Calculated properties

r²SCAN predicts that intermetallic NbW [P4/nmm] has a volume of 16.8 Å³/atom.